Calculated properties

LDA predicts that Bi<sub>2</sub>CuAgO<sub>2</sub>S<sub>2</sub> (P-4m2, No. 115) has a harmonic mean of the directional hole effective masses of 0.509 mₑ. LDA gives CdPbSe<sub>2</sub> (P6<sub>3</sub>mc, No. 186) (-4.5% strain along the [11-20] axis, no transverse cell relaxation) a harmonic mean of the directional hole effective masses of 0.877 mₑ, a strain energy of 9.636 meV atom⁻¹ and a uniaxial stress (tension positive) of -2.360 GPa.